DFT results

GeO2 film on the Ge(001) substrate, Ge atom (bonded to 4 O at 1.65 to 1.81 Å; 1.7 Å from the defect's centre; 4.2 Å into the amorphous GeO2 from the interface) at an O dangling bond (backed by one Ge) (charge -1; 5.1 Å into the amorphous GeO2 from the interface) in a stack
functional: PBEsol ΔSCF on HSE06 geometries
remark: atoms' shifts narrowly missed their lab check; one small model of the interface; includes this model's interface dipole
Ge 2p BE shift (zero at the mean line inside defect-free Ge): 0.16 eV
Ge 2p ΔBE (initial-state part, ref. mean BE inside the Ge without the defect): -1.74 eV
screening contribution to the Ge 2p binding-energy shift with respect to the average inside the germanium without the defect: 1.90 eV

amorphous multicomponent oxide with In, Ga and Zn cations in a mole ratio of 3:1:1, Zn atom (neighbours O at 1.94, 1.95 and 1.99 Å; H at 1.70 Å; nearest metal In at 3.04 Å; 1.7 Å from the defect) at an O vacancy holding one H (charge -1; as H on metal; the missing O was bonded to 2 In and 2 Zn; nearest metals Zn at 1.8 Å, Zn at 1.9 Å, In at 2.1 Å, In at 2.6 Å and Zn at 3.7 Å)
functional: r2SCAN meta-GGA
remark: such values missed their lab check; a learned potential made the glass; it may ionize in a larger cell; metals trap two of the electrons, and in HSE06 such forms are almost never as stable as charge +1
⁶⁷Zn quadrupole coupling C_Q (eQV_zz/h): 5.9 MHz
EFG asymmetry parameter η: 0.66

diamond cubic Si (Fd-3m), As on Si's site next to interstitial Si, net spin 1 μB at charge 0 and 0 μB at charge -1
functional: DD-r2SCAN
remark: it has rearranged away from the named sites; one vibration describes it poorly; such values missed their lab check
Huang–Rhys factor for lattice relaxation after the charge-state change -1 → 0, evaluated in charge state 0: 12
accepting-mode phonon energy ħΩ for charge state 0, along the 0/-1 configuration coordinate: 10 meV
Huang–Rhys factor for lattice relaxation after the charge-state change 0 → -1, evaluated in charge state -1: 12
accepting-mode phonon energy ħΩ for charge state -1, along the 0/-1 configuration coordinate: 10 meV

monoclinic zirconium oxide (P2_1/c), Ti_Zr center, charge -1, spin 1/2, about C1 symmetry, nucleus: Zr with 7 O at 2.06 to 2.29 Å, 3.43 Å from the atom with the most spin
functional: HSE06 hybrid DFT
remark: hardly checked against measurements for such a metal; the isotropic part lacks core polarization
b(⁹¹Zr) (axial hf coupling, A∥ = a + 2b): -0.29 MHz